Compound  System  Theory  Remark  Stable charge state q for EF anywhere in the In0.5Ga0.5As band gap [e]
an As vacancy near the interface of Al2O3 on In0.5Ga0.5As(110)  9.1 Å into the In0.5Ga0.5As from interface 2, the lower (110) face of In0.5Ga0.5As against Al2O3, at a site bonded to 2 Ga + 2 In  DFT-r2SCAN  one site in one model; shallow levels aren't counted  1